First-principles data

Ge4 S1 Se3 (space group No. 2), point defect Pd<sub>Ge</sub>, chemically ordered alloy, 2i lattice site, coordination shell of 1 S and 2 Se with mean radius 2.53 Å; DD-RSH-CAM (remark: this charge state isn't settled); distance from the Pd atom to its nearest neighbour, S (charge +1): 2.51 Å; displacement of the Pd atom from the lattice site (charge +1): 0.84 Å; distance from the Pd atom to its nearest neighbour, Se (charge 0): 2.44 Å; displacement of the Pd atom from the lattice site (charge 0): 1.29 Å; distance from the Pd atom to its nearest neighbour, S (charge -1): 2.50 Å; displacement of the Pd atom from the lattice site (charge -1): 1.27 Å